First-principles data

r²SCAN predicts that Y3AlN2 (P63/mmc) has a proportion of the equilibrium crystal habit covered by {0001} faces of 4 %.